At the RPBE//rev-vdW-DF2 level, the loss of one I atom from adsorbed CH3CH2I to the Mo(110) surface, leaving C2H5* and I*, at a (CH3)3CN precoverage of 2.9 per nm² (1.75 nm² cell) (remark: the reactant is unbound in this method, so this means little) shows an activation barrier from the adsorbed reactant of 0.64 eV.
According to r²SCAN + Landauer transport, the C40 VSi2(0001) / 4 atomic planes of hcp Ru(0001) / C40 VSi2(0001) junction (listed from the bottom up, matched at 1:3:1 surface cells, strained by up to 2.2%, close-packed rows parallel) (remark: this method missed its lab check on sharp joins of pure metals; an idealized interface) has a specific resistance of 4.11 fΩ m².
At the hybrid DFT (HSE06) level, Mn on Ga's site next to interstitial F in wurtzite GaN (space group P63mc) (charge +2, spin 1/2, about Cs symmetry, nucleus: N with 1 Mn at 1.56 Å and 1 Ga at 2.03 Å, 1.56 Å from the atom with the most spin) (remark: may be spin-contaminated) shows a principal ¹⁴N hyperfine value (smallest in size) of -2.40 MHz, a principal ¹⁴N hyperfine value (middle in size) of -6.71 MHz, a principal ¹⁴N hyperfine value (largest in size) of -67.8 MHz and a core-polarization part of the isotropic ¹⁴N hyperfine coupling of 30.6 MHz.
According to harmonic transition-state theory on r²SCAN+rVV10//rev-vdW-DF2, the reaction CH3C(O)2CHC(CH)O* + O* → CH3C(O)2CHC(C)O* + OH* on Rh(100) (remark: the same calculation in rev-vdW-DF2 missed its lab check on barriers) has a log10 of the forward rate constant in s⁻¹ (200 °C, per site at unit coverages) of 1.5, a log10 of the forward rate constant in s⁻¹ (300 °C, per site at unit coverages) of 3.4, a log10 of the forward rate constant in s⁻¹ (400 °C, per site at unit coverages) of 4.8 and a log10 of the backward rate constant in s⁻¹ (300 °C, per site at unit coverages) of 2.3.
According to PBEsol on HSE06 geometries, C on O's site next to Y on Hf's site in monoclinic HfO2 (space group P21/c) (charge 0, spin 1/2, on the O site with 3 Hf at a mean 2.08 Å, about C1 symmetry, nucleus: O with 3 Hf at 2.04 to 2.13 Å, 2.71 Å from the atom with the most spin) has an isotropic ¹⁷O hyperfine coupling a of -7.57 MHz, an axial ¹⁷O hyperfine coupling b (A∥ = a + 2b) of -4.66 MHz and a net spin on the atom (in its Voronoi cell) of 0.038 electrons.
At the r²SCAN+rVV10 level, Mo on Si's site near the interface of amorphous SiO2 on monolayer MoS2 (5.3 Å into the amorphous SiO2 from interface 2, at a site bonded to 4 O, Fermi level at the VBM of monolayer MoS2, against bcc Mo and Si) (remark: one site in one model; not checked against measurements) shows a formation energy (charge +1) of 4.65 eV and a formation energy (charge 0) of 5.18 eV.
According to HISS, an O vacancy in amorphous In-Sn oxide (In:Sn = 1:1) (12 sampled sites that can trap electrons, Fermi level at the conduction band minimum) (remark: a learned potential made the glass; not checked against measurements) has a share of sites whose stable charge is +2 of 50 % and a share of sites whose stable charge is 0 of 50 %.
At the DFT (r2SCAN) level, molybdenum interstitial migration in hexagonal NV (space group P-6m2, hexagonal) shows a Bader charge of Mo (in the lowest state) of 1.46 e, a magnetic moment of Mo (in the lowest state) of 0 μB, a relaxation volume (in the lowest state) of 22.4 Å³, a shortest Mo-N distance (in the lowest state) of 2.06 Å and a shortest Mo-V distance (in the lowest state) of 2.66 Å.